hexagonal TiCoAl(10-10) slab in P6_3/mmc, 3.6 Å slab | r2SCAN meta-GGA | surface energy σ: 2.23 J/m2
tetragonal Ta2Si (ditantalum silicide) in I4/mcm, rhodium replacing tantalum, 1-in-16 replacement | optB88-vdW | electronic density of states near the Fermi level (within about 0.4 eV): 0.587 states/eV per atom
Pb8Te, (001) film, about 10 Å thick | rev-vdW-DF2 | electronic density of states near the Fermi level (within about 0.2 eV): 0.527 states/eV per atom
RbLaTl2I6 in R3 | ωB97X | computed largest energy gap near the Fermi level: 8.141 eV | computed occupied-unoccupied gap: 8.141 eV
monoclinic LaGa3 in C2/m | PET-OMAD-S (machine-learned potential) | enthalpy of formation: -0.57 eV atom⁻¹
tetragonal ZrPd5Zn4(101) slab in P4/mmm, 11.8 Å slab | BEEF-vdW (remark: doubtful) | electronic density of states near the Fermi level (within about 0.2 eV): 0.470 states/eV per atom
orthorhombic Ba2PtAuAl4(010) slab in Amm2, 4.3 Å slab | HSE06 hybrid DFT | work function: 2.02 eV
Na2UO4 in Pbam, (100) surface, 11.4 Å film | HISS+SOC | electron affinity (EA): 3.07 eV
Zn3V2O8 in Cmce, As substituting for Zn (site 1 of 2), 1 in 6 | GGA-PBEsol | total spin magnetic moment of the cell: 1 μ_B | largest atomic spin magnetic moment: 0.405 μ_B
tetragonal KMnCl3 (potassium manganese trichloride) in I4/mcm, neutral chlorine vacancy (2-fold site), calculated in a cell of 30 atoms | r2SCAN meta-GGA (remark: doubtful) | total spin magnetic moment of the cell: 0.000 μ_B | largest atomic spin magnetic moment: 4.398 μ_B
monoclinic Ga6PAs5 in Pm, tin replacing arsenic (site 3 of 5), 1-in-10 replacement | HSE06 hybrid DFT | computed largest energy gap near the Fermi level: 0.574 eV | computed occupied-unoccupied gap: 0.000 eV
orthorhombic AgCNS in Pnnm, Sn substituting for Ag, 1 in 8 | GGA-PBEsol | total spin magnetic moment of the cell: 1 μ_B | largest atomic spin magnetic moment: 0.118 μ_B